Simulation summary

Formula; Symmetry; Case; Functional; Remark; Result
InP; F-43m; (001)[100] shear loading, all other σij = 0; r2SCAN; -; "change in volume when sheared to 21% strain -0.4 %; change in volume when sheared to 24.5% strain -0.7 %; change in volume when sheared to 28% strain -1.1 %; change in volume when sheared to 29.8% strain -1.6 %"
SiC; P63mc; polytype 4H, shear plane (11-22), shear direction [-1-123], other σij = 0; r2SCAN; -; "change in volume when sheared to 21% strain -0.5 %; change in volume when sheared to 24.5% strain -0.7 %; change in volume when sheared to 28% strain -1.1 %; change in volume when sheared to 31.5% strain -1.6 %; change in volume when sheared to 33.2% strain -2.0 %; change in volume when sheared to 34.1% strain -2.1 %"
ZnO; P63mc; wurtzite structure, in shear on (10-10) along [-12-10], other stresses relaxed; r2SCAN; -; "change in volume when sheared to 1.4% strain 0.0 %; change in volume when sheared to 3.5% strain -0.1 %; change in volume when sheared to 7% strain -0.3 %; change in volume when sheared to 10.5% strain -0.6 %; change in volume when sheared to 14% strain -1.2 %; change in volume when sheared to 17.5% strain -1.9 %"
Cu; Fm-3m; one-dimensional strain normal to (100), laterally clamped; r2SCAN; past the first instability in r2SCAN; "volume change at 18% tensile strain 18.0 %; volume change at 21% tensile strain 21.0 %; volume change at 21.8% tensile strain 21.8 %; volume change at 22.5% tensile strain 22.5 %; volume change at 24% tensile strain 24.0 %; volume change at 27% tensile strain 27.0 %"
TiN; Fm-3m; in tension along [211], other stresses relaxed; r2SCAN; -; "volume change at 1% tensile strain 0.5 %; volume change at 2.5% tensile strain 1.4 %; volume change at 5% tensile strain 2.8 %; volume change at 7.5% tensile strain 4.2 %; volume change at 10% tensile strain 5.7 %; volume change at 12.5% tensile strain 7.2 %"
GaAs; F-43m; equitriaxial tensile stress state; r2SCAN; -; "ΔV/V0 at an average linear strain of 0.8% 2.4 %; ΔV/V0 at an average linear strain of 2% 6.1 %; ΔV/V0 at an average linear strain of 4% 12.5 %; ΔV/V0 at an average linear strain of 6% 19.1 %; ΔV/V0 at an average linear strain of 8% 26.0 %; ΔV/V0 at an average linear strain of 10% 33.1 %"
Ru; P63/mmc; uniaxial tension along [2-1-10] superimposed on a constant hydrostatic tensile stress of 2 GPa, other stress components relaxed, stress and strain relative to the hydrostatic state; r2SCAN; -; "volume change at 1% tensile strain 0.5 %; volume change at 2.5% tensile strain 1.3 %; volume change at 5% tensile strain 2.7 %; volume change at 7.5% tensile strain 3.8 %; volume change at 10% tensile strain 4.9 %; volume change at 12.5% tensile strain 5.6 %"
La2O3; P-3m1; A-type structure, in shear on (0001) along [-12-10], other stresses relaxed; r2SCAN; the indices depend on the axes' setting, which may be turned 180° about c from the usual one; "change in volume when sheared to 1.4% strain 0.0 %; change in volume when sheared to 3.5% strain 0.2 %; change in volume when sheared to 7% strain 1.0 %; change in volume when sheared to 10.5% strain 2.0 %; change in volume when sheared to 14% strain 3.4 %; change in volume when sheared to 17.5% strain 4.9 %"
AlNi; Pm-3m; uniaxial tension along [111] superimposed on a constant hydrostatic tensile stress of 2 GPa, other stress components relaxed, stress and strain relative to the hydrostatic state; r2SCAN; past the first instability in r2SCAN; "volume change at 12.5% tensile strain 7.3 %; volume change at 15% tensile strain 8.6 %; volume change at 17.5% tensile strain 9.8 %; volume change at 20% tensile strain 11.1 %; volume change at 22.5% tensile strain 12.3 %; volume change at 25% tensile strain 13.6 %"
WSi2; I4/mmm; C11b structure, uniaxial tension along [101], all other stress components relaxed; r2SCAN; past the first instability in r2SCAN; "volume change at 12.5% tensile strain 8.7 %; volume change at 15% tensile strain 10.3 %; volume change at 17.5% tensile strain 11.9 %"
Si; Fd-3m; ordered alloy with Bi substituting for 1 of 16 Si atoms, charge-neutral Si15Bi cell with F-43m symmetry, sheared on the (111) plane in the [11-2] direction, remaining stresses relaxed to zero; r2SCAN; -; "change in volume when sheared to 21% strain -1.4 %; change in volume when sheared to 24.5% strain -1.9 %; change in volume when sheared to 28% strain -2.6 %; change in volume when sheared to 31.5% strain -3.3 %; change in volume when sheared to 35% strain -4.1 %; change in volume when sheared to 38.5% strain -5.0 %"
Rh; Fm-3m; compressive loading in the [111] direction, uniaxial stress state; r2SCAN; run without spin, though a magnetic state lies lower at the highest stress; "(V − V0)/V0 at 0.8% strain in compression -0.4 %; (V − V0)/V0 at 2% strain in compression -1.1 %; (V − V0)/V0 at 4% strain in compression -2.1 %; (V − V0)/V0 at 6% strain in compression -2.9 %; (V − V0)/V0 at 8% strain in compression -3.6 %; (V − V0)/V0 at 10% strain in compression -3.8 %"
C; Fd-3m; (100) biaxial tension, equal in-plane strains, zero out-of-plane normal stress; r2SCAN; -; "volume strain εV at 0.8% in-plane biaxial strain 1.4 %; volume strain εV at 2% in-plane biaxial strain 3.6 %; volume strain εV at 4% in-plane biaxial strain 7.3 %; volume strain εV at 6% in-plane biaxial strain 11.0 %; volume strain εV at 8% in-plane biaxial strain 14.8 %; volume strain εV at 10% in-plane biaxial strain 18.6 %"
MgO; Fm-3m; (001)[110] shear loading, all other σij = 0; r2SCAN; -; "change in volume when sheared to 21% strain 1.2 %; change in volume when sheared to 24.5% strain 2.2 %; change in volume when sheared to 26.2% strain 2.8 %; change in volume when sheared to 28% strain 3.7 %"
Mo; Im-3m; uniaxial tension along [100] superimposed on a constant hydrostatic tensile stress of 2 GPa, other stress components relaxed, stress and strain relative to the hydrostatic state; r2SCAN; -; "volume change at 1% tensile strain 0.5 %; volume change at 2.5% tensile strain 1.3 %; volume change at 5% tensile strain 2.6 %; volume change at 7.5% tensile strain 3.8 %; volume change at 10% tensile strain 4.8 %; volume change at 12.5% tensile strain 5.5 %"
GaN; P63mc; ordered alloy with Al on 1 of 8 Ga sites, wurtzite structure, neutral Ga7AlN8 cell of symmetry P3m1, in shear on (10-10) along [-12-10], other stresses relaxed; r2SCAN; -; "change in volume when sheared to 21% strain -1.4 %; change in volume when sheared to 24.5% strain -1.9 %; change in volume when sheared to 28% strain -2.8 %; change in volume when sheared to 31.5% strain -3.8 %"
TaLiO3; R3c; LiNbO3-type phase, under pure shear stress on (11-20) along [1-100]; r2SCAN; -; "change in volume when sheared to 1.4% strain 0.0 %; change in volume when sheared to 3.5% strain 0.0 %; change in volume when sheared to 7% strain 0.2 %; change in volume when sheared to 10.5% strain 0.4 %; change in volume when sheared to 14% strain 0.9 %"
TiSi2; Fddd; C54 structure, axes b < a < c, in biaxial tension in (001), equal strains in the plane, free along its normal; r2SCAN; -; "volume strain εV at 0.8% in-plane biaxial strain 1.4 %; volume strain εV at 2% in-plane biaxial strain 3.6 %; volume strain εV at 4% in-plane biaxial strain 7.1 %; volume strain εV at 6% in-plane biaxial strain 10.6 %; volume strain εV at 8% in-plane biaxial strain 14.2 %; volume strain εV at 10% in-plane biaxial strain 17.8 %"
Au; Fm-3m; under uniaxial tension along [110], all other stress components relaxed; r2SCAN; -; volume change at 7.5% tensile strain 0.6 %
Ge; Fd-3m; uniaxial tension along [111] superimposed on a constant hydrostatic tensile stress of 2 GPa, other stress components relaxed, stress and strain relative to the hydrostatic state; r2SCAN; -; "volume change at 15% tensile strain 13.2 %; volume change at 16% tensile strain 14.1 %; volume change at 17.5% tensile strain 15.5 %; volume change at 20% tensile strain 18.4 %"
CeO2; Fm-3m; CaF2 prototype, tensile axis ∥ [111], all other σij = 0; r2SCAN; -; "volume change at 1% tensile strain 0.3 %; volume change at 2.5% tensile strain 0.7 %; volume change at 5% tensile strain 1.6 %; volume change at 7.5% tensile strain 2.7 %; volume change at 10% tensile strain 3.8 %; volume change at 12.5% tensile strain 5.1 %"
CoSi2; Fm-3m; fluorite-type structure, in tension along [100], other stresses relaxed; r2SCAN; "run without spin, though a magnetic state lies lower at the highest stress; past the first instability in r2SCAN"; "volume change at 45% tensile strain 19.5 %; volume change at 47.5% tensile strain 21.0 %; volume change at 50% tensile strain 22.6 %; volume change at 52.5% tensile strain 24.2 %; volume change at 55% tensile strain 25.9 %; volume change at 57.5% tensile strain 27.6 %"
Ga2O3; C2/m; β-Ga₂O₃ prototype, setting b < c < a, β = 104°, shear in the (100)[010] slip system, other σij = 0; r2SCAN; past the first instability in r2SCAN; change in volume when sheared to 15.8% strain 0.6 %
AlN; P63mc; wurtzite, equibiaxial tensile strain in the (11-20) plane, out-of-plane stress relaxed; r2SCAN; -; "volume strain εV at 0.8% in-plane biaxial strain 1.1 %; volume strain εV at 2% in-plane biaxial strain 3.0 %; volume strain εV at 4% in-plane biaxial strain 6.2 %; volume strain εV at 6% in-plane biaxial strain 9.7 %; volume strain εV at 8% in-plane biaxial strain 13.3 %; volume strain εV at 10% in-plane biaxial strain 17.1 %"
Ta; Im-3m; in uniaxial strain normal to (111), lateral lattice held; r2SCAN; past the first instability in r2SCAN; "volume change at 45% tensile strain 45.0 %; volume change at 48% tensile strain 48.0 %; volume change at 51% tensile strain 51.0 %; volume change at 54% tensile strain 54.0 %"
Ir; Fm-3m; (110) biaxial tension, equal in-plane strains, zero out-of-plane normal stress; r2SCAN; -; "volume strain εV at 0.8% in-plane biaxial strain 1.2 %; volume strain εV at 2% in-plane biaxial strain 3.0 %; volume strain εV at 4% in-plane biaxial strain 6.1 %; volume strain εV at 6% in-plane biaxial strain 9.4 %"
Al; Fm-3m; under a constant hydrostatic tension of 2 GPa, in tension along [100], other stresses relaxed, stress and strain counted from the hydrostatic state; r2SCAN; -; "volume change at 1% tensile strain 0.4 %; volume change at 2.5% tensile strain 1.0 %; volume change at 5% tensile strain 2.2 %; volume change at 7.5% tensile strain 3.5 %; volume change at 10% tensile strain 5.0 %; volume change at 12.5% tensile strain 6.6 %"
W; Im-3m; (110)[1-10] shear loading, all other σij = 0; r2SCAN; -; "change in volume when sheared to 1.4% strain 0.0 %; change in volume when sheared to 3.5% strain 0.0 %; change in volume when sheared to 7% strain 0.2 %; change in volume when sheared to 10.5% strain 0.4 %; change in volume when sheared to 14% strain 0.7 %; change in volume when sheared to 15.8% strain 0.9 %"
SiO2; P3121; α-quartz structure, in biaxial tension in (10-10), equal strains in the plane, free along its normal; r2SCAN; -; "volume strain εV at 0.8% in-plane biaxial strain 1.4 %; volume strain εV at 2% in-plane biaxial strain 3.6 %; volume strain εV at 4% in-plane biaxial strain 7.8 %; volume strain εV at 4.5% in-plane biaxial strain 9.0 %; volume strain εV at 5% in-plane biaxial strain 10.2 %; volume strain εV at 6% in-plane biaxial strain 11.7 %"
ZrN; Fm-3m; in shear on (111) along [11-2], other stresses relaxed; r2SCAN; past the first instability in r2SCAN; "change in volume when sheared to 49% strain 19.3 %; change in volume when sheared to 52.5% strain 22.4 %"
AlRu; Pm-3m; compressive loading in the [111] direction, uniaxial stress state; r2SCAN; -; "(V − V0)/V0 at 0.8% strain in compression -0.4 %; (V − V0)/V0 at 2% strain in compression -1.0 %; (V − V0)/V0 at 4% strain in compression -2.1 %; (V − V0)/V0 at 6% strain in compression -3.2 %; (V − V0)/V0 at 8% strain in compression -4.3 %; (V − V0)/V0 at 10% strain in compression -5.5 %"
Ti; P63/mmc; in shear on (10-10) along [-12-10], other stresses relaxed; r2SCAN; in r2SCAN the structure is unstable, or nearly so, even before it's strained; "change in volume when sheared to 1.4% strain 0.0 %; change in volume when sheared to 3.5% strain 0.0 %; change in volume when sheared to 7% strain 0.0 %; change in volume when sheared to 8.8% strain 0.0 %; change in volume when sheared to 10.5% strain 0.0 %; change in volume when sheared to 11.4% strain 0.0 %"